Computed values

Task: estimate the DFT-r2SCAN result for Cr12InLu7O48 in C2, no. 5.
Answer: crystallographic density Dx 5.01 g/cm^3, signed distance to the hull of all other phases (positive above) 17 meV per atom and cohesive energy 5.45 eV atom⁻¹